First-principles data

Q: What does r2SCAN+rVV10 give for a 4-atom Rh cluster on the bare TiN(100) surface (lowest flat-lying form)?
A: The r_min(Rh-Rh) within the cluster is 2.62 Å, the closest contact with a surface N atom is 1.92 Å, the total Bader charge of the cluster is -1.40 e, the cluster-projected net spin moment, Hirshfeld scheme is 0.4 μB and the E_adh, frozen free-cluster reference (positive = bound) is 12.26 eV.

Task: estimate the optB88-vdW//rev-vdW-DF2 result for CHCHCHCCH(ads) on RuAl(100) with Al termination (remark: the same calculation in rev-vdW-DF2 missed its lab check).
Answer: ΔE_form (ref. CH4(g) and H2(g)) 5.96 eV

Q: What does r2SCAN+rVV10 give for a shorted capacitor of polar (Pca21) Hf0.5Zr0.5O2 (111) between Ru(0001) electrodes (6 cation planes thick, ordered alloy, hcp Ru strained to fit the film, abrupt single-domain model, polarization counted from cubic fluorite, polarized from bottom to top, with one O vacancy just above cation plane 1 from the bottom (by its place in the cubic fluorite), on a site that is threefold in the bulk, one per 45 Å², neutral cell, planes counted from the interface that the polarization points away from) (remark: not checked against measurements)?
A: The average cation charge from Bader analysis in cation layer 1 is 2.48 e, the average cation charge from Bader analysis in cation layer 2 is 2.67 e, the average cation charge from Bader analysis in cation layer 3 is 2.67 e, the average cation charge from Bader analysis in cation layer 4 is 2.67 e, the average cation charge from Bader analysis in cation layer 5 is 2.67 e and the average cation charge from Bader analysis in cation layer 6 is 2.51 e.

Task: estimate the DFT-r2SCAN result for a peroxide center from intrinsic hole trapping (q = +2) in InGaZnO4 quenched to the amorphous state at 3 K/ps (on atoms within a few Å of an O site at the top of the valence band, originally bonded to Ga at 1.82 Å, Zn at 1.98 Å, Zn at 2.02 Å, Zn at 2.11 Å, Fermi level at the conduction band minimum, against the perfect film) (remark: a learned potential made the glass; not checked against measurements, and a related check on crystals missed; one site in one model).
Answer: formation energy in charge state +2 2.83 eV

Task: estimate the transition-state theory on optB88-vdW//r2SCAN+rVV10 result for the reaction Mo(NMe2)3* + H2 → MoH(NMe2)2* + HNMe2 on amorphous SiO2 with 4.1 OH per nm², carrying the product of O-H* + Mo(NMe2)4 → O-Mo(NMe2)3* + HNMe2 (1.45 nm² cell, gas at 10 Pa) (remark: not checked against measurements; a structure isn't fully relaxed; one patch of a glass that a learned potential made; the slab has a lower form).
Answer: log10 of the rate constant of the reverse reaction in s⁻¹ at 250 °C 8.4, Arrhenius activation energy for product desorption into the gas phase at 250 °C 0.55 eV, log10 k in s⁻¹ for the product desorption step at 250 °C 12.6 and log10 of the reactive uptake coefficient at 250 °C -12.4

Task: estimate the DD-RSH-CAM result for a barium-for-carbon substitution (Ba_C) in 4H-silicon carbide (on the 2b site with 4 Si neighbours at a mean 1.88 Å) (remark: an unsure finite-size correction; a charge may not be stable).
Answer: (+5/+4) defect level above the top of the valence band 0.64 eV and (+5/+4) defect level below the bottom of the conduction band 2.69 eV

Task: estimate the B3LYP-D4/C-PCM result for the TiO2 model cluster Ti(OH)2F-OTi(OH)3 at the first transition state of its titanium–oxygen bond cleavage by HCl in aqueous medium (3 further explicit waters, etchant at 1 mol/L, its parts already together, a path on which the metal first binds the new group; at this point: Ti-Cl forms).
Answer: internuclear distance of the scissile Ti–O bond to the leaving group 1.799 Å, magnitude of the unstable-mode frequency 84 1/cm, length of the partially formed Ti-Cl bond 3.194 Å and bond angle between the attacking and departing groups 85 °

Task: estimate the optB88-vdW//rev-vdW-DF2 result for the reaction Al(iPr-amd)Cl2* → AlCl2* + iPr-amd* on Al/Ni-terminated NiAl(110) (iPr-amd: N,N'-diisopropylacetamidinate) (remark: the same calculation in rev-vdW-DF2 missed its lab check).
Answer: reaction barrier measured from the adsorbed reactant 0.47 eV and energy of the activated complex relative to the reactant in the gas phase -0.87 eV

Task: estimate the HSE06-D3(BJ)//r2SCAN+rVV10 with a ωB97M-V cluster correction result for the reaction Cl* + H* → HCl(g) (recombinative desorption) at neighbouring atoms of two dimers in one row (Ge-Cl and Ge-H) on otherwise H-covered Ge(001)-2×1 under −3.0% in-plane strain (2.41 nm² cell) (remark: not checked against measurements).
Answer: reaction energy to the separated products 2.44 eV, reaction energy to the adsorbed products, before desorption 2.05 eV and E_des of the gaseous product 0.39 eV

Task: estimate the PBE0-D3(BJ)//ωB97X-D3(BJ) result for the gas-phase ion-pair formation e⁻ + GeCl3(dmae) → GeCl2(dmae)⁺ + Cl⁻ + e⁻ (dmae: 2-dimethylaminoethoxo) (remark: not checked against measurements).
Answer: thermodynamic threshold (T = 0 K) 5.87 eV

Q: What does RPBE//r2SCAN+rVV10 give for the reaction 1/2 F2(g) → F(surface) on F adsorbed on clean InP(110), coverage 2.7 nm⁻² (1.47 nm² cell) (remark: r2SCAN+rVV10 missed its lab check on metals; a rebuilt layer, which a real surface needn't reach)?
A: The mean reaction energy between zero coverage and this coverage is -3.13 eV and the average reaction energy from 1.4 per nm² to this coverage is -3.46 eV.

Q: What does DFT-r2SCAN give for the Σ3 (111)[1-10] symmetric tilt grain boundary in L12 Al3Sc (remark: not checked against measurements)?
A: The grain boundary energy is 0.066 J/m² and the interfacial excess volume per unit area is -0.05 Å.

Q: What does ωB97X-D3(BJ) give for gaseous SnMe3F⁺ (doublet, cation of: fluorotrimethyltin)?
A: The zero-point vibrational energy is 2.946 eV.

Q: What does r2SCAN+rVV10 give for the band of the Si-N stretch of NH2 bonded to Hf and Si (mixed with the motion of the slab's own bonds; 4 modes per cell) at the reacting site after the step N-HfCl3* + NH3 → N-HfCl2(NH2)* + HCl (earlier: HfCl4 binds at N-H and loses Cl as HCl) on β-Si3N4(0001) surface terminated with 6.0 NH2 and 6.0 NH per nm² (1.5 nm² cell) (remark: not checked against measurements; the product may have lower forms; less sure, as it couples to atoms that were held)?
A: The IR intensity per cell with the field normal to the surface is 94 km/mol.

Q: What does HSE06 on r2SCAN+rVV10 geometries give for a periodic (110) heterostructure of alternating SrTiO3 and SrHfO3 perovskite layers (1 and 1 cation planes in turn, stress-free) (remark: not checked against measurements)?
A: The total energy minus the combined energy of 0.5 SrTiO3 and 0.5 SrHfO3, each in the perovskite structure is 76.3 meV per formula unit.

Q: What does CCSD(T)//ωB97X-D3(BJ) give for the gas-phase electron-impact dissociative ionization e + TiF(NH3) → Ti(NH3)⁺ + F + 2e (remark: not checked against measurements; a ground state's spin is unsure)?
A: The thermodynamic threshold (T = 0 K) is 11.47 eV.

Q: What does rev-vdW-DF2 give for the reaction Ta(NH)Br2* → TaBr2* + NH* on N-terminated ε-TaN(10-11) (remark: this method missed its lab check; the saddle has no imaginary mode on a rigid slab)?
A: The reaction barrier measured from the adsorbed reactant is 1.02 eV.

Q: What does scalar-relativistic LDA give for an isolated neutral Zr–Ag atom pair (lowest electronic state found, head-on collision, by centre-of-mass energy) (remark: not checked against measurements)?
A: The r_min(E = 1000 eV) is 0.684 Å and the r_min(E = 3000 eV) is 0.4836 Å.

Q: What does CCSD(T)//ωB97X-D3(BJ) give for the gas-phase ion-pair formation e⁻ + BiF2 → BiF⁺ + F⁻ + e⁻ (remark: not checked against measurements)?
A: The thermodynamic threshold (T = 0 K) is 8.78 eV.

Task: estimate the rev-vdW-DF2 result for the reaction BH3* → BH2* + H* on Mo(321) (remark: this method missed its lab check).
Answer: reaction barrier measured from the adsorbed reactant 0.03 eV and energy of the activated complex relative to the reactant in the gas phase -2.85 eV

Q: What does r2SCAN+rVV10 give for the band of the Ge-H stretch of GeH2 bonded to two Si (the lower in wavenumber of 2 such; one mode per cell) at the reacting site before the step Cl* + H* → HCl(g) (with one atom from each of two neighbouring top atoms that aren't dimerised (GeH-Cl and GeH-H); each site atom also has an outer H) on Si(001)-2×1 with all other surface sites capped by H (2.4 nm² cell)?
A: The average bond length for the stretching mode is 1.539 Å and the Cartesian interatomic force constant along the bond is 14.8 eV/Å².

Q: What does r2SCAN+rVV10 give for tetragonal (P42/nmc) ZrO2 with Lu on 6.25% of the cation sites and compensating vacancies on 1.56% of the O sites (clamped to the polar phase's (001) plane at -2% biaxial strain, in its own lowest orientation, one quasi-random Zr30Lu2O63 cell) (remark: not checked against measurements)?
A: The direction-averaged optical permittivity is 5.05.

Q: What does rev-vdW-DF2 give for hydrogen transfer to the surface (SiH2I2* → SiHI2* + H*) on Si-terminated CoSi2(111) with an initial Si adatom density of 16.1 nm⁻² (1.12 nm² cell) (remark: this method missed its lab check on clean surfaces' barriers)?
A: The reaction barrier measured from the adsorbed reactant is 0.49 eV, the reverse activation barrier from the separately adsorbed products is 1.36 eV and the energy of the activated complex relative to the reactant in the gas phase is -0.02 eV.

Task: estimate the DD-r2SCAN + one-dimensional multiphonon theory with HSE06 coupling result for Mg on Hf's site in monoclinic HfO2 (space group P21/c) (net spin 2 μB at charge +2 and 1 μB at charge +1) (remark: the same atoms are lower as another defect; the host also self-traps holes; from an extrapolated curve; such values missed their lab check badly, and real capture can be far faster).
Answer: direct multiphonon-emission cross section for valence-band hole capture at 300 K, q = +1 1.7e-17 cm²